DFT results

r2SCAN+D3(BJ) predicts that C14Cl8S2 (space group P21/c) has a heat of formation of -0.1 eV atom⁻¹. GGA-PBEsol predicts that Li$_2$TaNbO$_6$ (space group Imm2) has a heat of formation of -2.6 eV atom⁻¹. GGA-PBEsol predicts that MnNi$_6$ (space group C2/m) has a heat of formation of 0.0 eV atom⁻¹. optB88-vdW predicts that Sn5C4Si (space group Cm) has a heat of formation of 0.7 eV atom⁻¹.